First-principles data

[r2SCAN with HSE06 band edges] InAl3P4 (space group P-43m), Fe interstitial, an ordered alloy, in the growth that favours it most, with chemical potentials relative to the elements of -0.14 eV for Fe (remark: a lower state may be missing; not checked against measurements): formation energy with Fermi level at valence band top (charge +2) = 0.10 eV, formation energy with Fermi level at valence band top (charge +1) = 0.85 eV, formation energy with Fermi level at valence band top (charge 0) = 2.50 eV, formation energy with Fermi level at valence band top (charge -1) = 5.14 eV, formation energy with Fermi level at valence band top (charge -2) = 8.25 eV, formation energy with Fermi level in mid gap = 2.05 eV
[HSE06] rhombohedral BaTiO3, Mo interstitial, with the pure elements as reservoirs (remark: a lower state may be missing; the guest may have taken a host atom's site; a hybrid suits this metal reservoir poorly; not checked against measurements): formation energy with Fermi level at valence band top (charge +5) = -7.31 eV, formation energy with Fermi level at valence band top (charge +4) = -5.02 eV, formation energy with Fermi level at valence band top (charge +3) = -2.41 eV
[r2SCAN+rVV10 with HSE06 band edges] rhombohedral Bi2Te3, N interstitial, in the growth that favours it most, with chemical potentials relative to the elements of -1.03 eV for N (remark: a lower state may be missing; not checked against measurements): formation energy with Fermi level at valence band top (charge +1) = 4.06 eV, formation energy with Fermi level at valence band top (charge 0) = 3.90 eV, formation energy with Fermi level at valence band top (charge -1) = 4.00 eV, formation energy with Fermi level at valence band top (charge -3) = 6.21 eV, formation energy with Fermi level in mid gap = 3.57 eV
[r2SCAN with HSE06 band edges] InAlP2 (space group P-4m2), In-site Ba, in the growth that favours it most, with chemical potentials relative to the elements of -2.41 eV for Ba and -0.45 eV for In (remark: not converged with the cell's size; not checked against measurements): formation energy with Fermi level at valence band top (charge +2) = 3.03 eV, formation energy with Fermi level at valence band top (charge +1) = 2.93 eV, formation energy with Fermi level at valence band top (charge 0) = 3.39 eV, formation energy with Fermi level at valence band top (charge -1) = 4.20 eV, formation energy with Fermi level in mid gap = 3.07 eV